wurtzite GaN (P63mc), Hg on Ga's site, charge 0, spin 1/2, about Cs symmetry, nucleus: Hg with 4 N at 2.17 to 2.32 Å, part of the defect, 2.32 Å from the atom with the most spin by HSE06 hybrid DFT (remark: the isotropic part lacks core polarization) → smallest principal ¹⁹⁹Hg hyperfine interaction constant by absolute value -1085 MHz, Hg-199 hyperfine principal value with the intermediate modulus -1409 MHz, principal ¹⁹⁹Hg hyperfine coupling largest in magnitude -1410 MHz